Relaxed structures from a DFT study of the aqueous cleavage of the Hf-O bond of Hf(OH)3-OHf(OH)3 (a cluster model of HfO2) by water; no further explicit waters, hydrolysis

They can include metastable forms and fragments. Learned potentials proposed many of the starting structures.

The reactants' complex (8 H, 2 Hf and 8 O atoms, singlet), relaxed in B3LYP-D4 in a continuum of water:
18
pbc="F F F"
O 0.547 -1.527 1.87
Hf -1.338 -0.976 1.381
O -2.423 -2.533 0.799
O -2.201 -0.002 2.902
O -0.998 0.304 -0.05
Hf 0.421 1.029 -1.264
O 1.935 -0.144 0.068
O 1.609 2.546 -0.627
O -0.797 2.123 -2.429
O 1.083 -0.178 -2.746
H 0.817 -2.423 2.117
H -2.702 -2.769 -0.097
H -2.806 -0.408 3.539
H 1.525 -0.709 0.786
H 1.467 3.446 -0.951
H -0.553 2.672 -3.186
H 1.782 -0.831 -2.599
H 2.633 0.381 0.488

The products' complex (8 H, 2 Hf and 8 O atoms, singlet), relaxed in B3LYP-D4 in a continuum of water:
18
pbc="F F F"
O -0.964 1.575 -1.52
Hf 0.805 0.654 -1.74
O 1.943 1.341 -0.235
O 1.625 0.984 -3.511
O 0.533 -1.277 -1.489
Hf -0.87 -0.595 1.905
O -0.508 -2.289 0.869
O -2.074 0.535 0.811
O -1.79 -0.936 3.641
O 0.884 0.287 2.096
H -1.533 1.891 -2.236
H 2.894 1.516 -0.289
H 1.836 0.34 -4.202
H -1.137 -3.02 0.793
H -1.767 0.935 -0.036
H -1.378 -0.91 4.517
H 1.341 0.696 1.322
H 0.16 -1.726 -0.694
